First-principles data

At the ωB97M-V//ωB97X-D3(BJ) level, the gas-phase dissociation AsCl2(SMe)⁺ → AsCl2⁺ + SMe (remark: not checked against measurements) shows a dissociation energy D_0 of 1.92 eV.
At the ωB97M-V//ωB97X-D3(BJ) level, the dissociation of RuCl₂(OH)⁺ into RuCl₂⁺ and OH in the gas phase (remark: not checked against measurements) shows a dissociation energy D_0 of 2.90 eV.
At the ωB97M-V//ωB97X-D3(BJ) level, the gas-phase dissociation SnCl4(NMe3)⁺ (in loosely held pieces) → SnCl3(NMe3)⁺ + Cl (remark: not checked against measurements) shows a dissociation energy D_0 of 1.67 eV.
At the ωB97M-V//ωB97X-D3(BJ) level, the gas-phase dissociation ScCl3(NCMe)⁺ → ScCl3 + MeCN⁺ (NCMe: acetonitrile) (remark: not checked against measurements) shows a dissociation energy D_0 of 3.47 eV.